Q: What does rev-vdW-DF2 give for the reaction Mo(PhEt)2(g) → Mo(s) + 2 cyclo[C(CHCH2)CHCHCHCHCH](g) + 2 H2(g) (PhEt: ethylbenzene) (remark: this method missed its lab check, putting depositions too far uphill)?
A: The ΔE_rxn (electronic) is 1.46 eV, the reaction free energy ΔG(T = 200 °C, p_i = 1 bar for each gas) is -1.24 eV, the reaction free energy ΔG(T = 300 °C, p_i = 1 bar for each gas) is -1.72 eV and the reaction free energy ΔG(T = 400 °C, p_i = 1 bar for each gas) is -2.19 eV.

Q: What does optB88-vdW//rev-vdW-DF2 give for the reaction IrH(PF3)4(g) + 1/8 (CH3)3CNH2(g) → Ir(s) + 4 PF3(g) + 1/2 CH4(g) + 1/8 NH3(g) (remark: this method missed its lab check, putting depositions too far uphill)?
A: The ΔE_rxn (electronic) is 1.66 eV, the reaction free energy ΔG(T = 200 °C, p_i = 1 bar for each gas) is -1.21 eV, the reaction free energy ΔG(T = 300 °C, p_i = 1 bar for each gas) is -1.75 eV and the reaction free energy ΔG(T = 400 °C, p_i = 1 bar for each gas) is -2.29 eV.

Task: estimate the RPBE//rev-vdW-DF2 result for the reaction IrH(PF3)4(g) + SiH3N(CH3)2(g) → IrSi(s) + HN(CH3)2(g) + 4 PF3(g) + 3/2 H2(g) (remark: this method missed its lab check, putting depositions too far uphill).
Answer: ΔE_rxn (electronic) 0.45 eV, reaction free energy ΔG(T = 200 °C, p_i = 1 bar for each gas) -2.92 eV, reaction free energy ΔG(T = 300 °C, p_i = 1 bar for each gas) -3.57 eV and reaction free energy ΔG(T = 400 °C, p_i = 1 bar for each gas) -4.21 eV

Task: estimate the optB88-vdW//rev-vdW-DF2 result for the reaction of gaseous Ni(CO)4 with 4 SiH3Cl(g) to give solid NiSi2, 2 SiCl2(g), 4 CO(g) and 6 H2(g) (remark: this method missed its lab check, putting depositions too far uphill).
Answer: ΔE_rxn (electronic) 4.28 eV, reaction free energy ΔG(T = 200 °C, p_i = 1 bar for each gas) -0.31 eV, reaction free energy ΔG(T = 300 °C, p_i = 1 bar for each gas) -1.17 eV and reaction free energy ΔG(T = 400 °C, p_i = 1 bar for each gas) -2.03 eV